According to HSE06-D3(BJ) on r2SCAN+rVV10 geometries, one Se atom on free-standing pristine monolayer 1H-WSe2 (where it lands) has a calculated band gap at Γ for a periodic sheet of 81 atoms of 1.99 eV.
According to HSE06-D3(BJ) on r2SCAN+rVV10 geometries, one Si atom on free-standing monolayer h-BN with a 21.8° tilt grain boundary of pentagons and heptagons containing B–B bonds (final site on arrival from beneath the relaxed defect, whose faces are inequivalent and one called upper) (remark: the gap may be that of the cell's other boundary) has a calculated band gap at Γ for a periodic sheet of 96 atoms of 2.97 eV.
According to HSE06-D3(BJ) on r2SCAN+rVV10 geometries, one H atom on free-standing monolayer h-BN with a single N vacancy (the relaxed defect's two sides differ, and one is called the upper, where it lands from above) has a calculated band gap at Γ for a periodic sheet of 71 atoms of 4.95 eV.
According to r2SCAN+rVV10, free-standing monolayer h-BN with a four-atom hole (one B and its three neighbours) (sheet cell of 68 atoms, periodically repeated) has a calculated gap between the filled and empty levels at Γ of 4.22 eV.
According to HSE06-D3(BJ) on r2SCAN+rVV10 geometries, a lone Se atom on free-standing monolayer h-BN with a hexagonal hole made by removing the six atoms of one ring (at its landing site) has a calculated band gap at Γ for a periodic sheet of 66 atoms of 3.22 eV.
According to HSE06-D3(BJ) on r2SCAN+rVV10 geometries, one He atom on free-standing monolayer H-phase MoSe₂ with a single Se → O substitution in the upper Se layer (physisorption minimum, upper side of the sheet) has a calculated band gap at Γ for a periodic sheet of 81 atoms of 1.89 eV.
At the r2SCAN+rVV10 level, one C atom on unsupported pristine monolayer MoS₂ in the 1H phase (at its landing site) shows a calculated band gap at Γ for a periodic sheet of 81 atoms of 0.99 eV.